DFT results

Crystal & Case & Theory & Remark & ¹⁷O isotropic hyperfine coupling constant [MHz] & Smallest-magnitude principal value of the ¹⁷O hyperfine tensor [MHz] & ¹⁷O hyperfine coupling Ayy (intermediate-magnitude principal value) [MHz] & Principal ¹⁷O HFCC (largest in magnitude) [MHz] \\
\hline
amorphous indium-zinc oxide (5:1 In:Zn) & O atom (neighbours In at 2.04 Å (which has 5 O), In at 2.07 Å (3 O), In at 2.13 Å (5 O); 2.86 Å from the defect) at an O vacancy (charge +1; the missing O was bonded to 1 In and 2 Zn; nearest metals In at 1.7 Å, Zn at 2.1 Å, Zn at 2.7 Å, In at 3.6 Å and In at 3.6 Å) & HSE06 on r²SCAN geometries & not checked against measurements; a learned potential made the glass; this form is never the stable one in HSE06 & -41.4 & -30.8 & -31.4 & -62.1 \\